First-principles data

[r2SCAN] Ce3Cu3Sb4 (space group I-43d): Cu–Sb nearest-neighbor distance = 2.72 angstrom, Ce–Cu nearest-neighbor distance = 3.00 angstrom